Calculated properties

Al1 Sn2 (I4/mmm) / PBE / mean atomic volume: 24.4 Å³ per atom